r2SCAN+rVV10 gives a single Al adatom on a MoTe2 monolayer a distance to the nearest Te atom (at the easiest hop's saddle) of 2.89 Å, a height above the clean surface's outermost atom (at the easiest hop's saddle) of 2.17 Å, a Bader charge (at the easiest hop's saddle) of 0.67 e and a magnitude of its Hirshfeld spin moment (at the easiest hop's saddle) of 0.06 μB.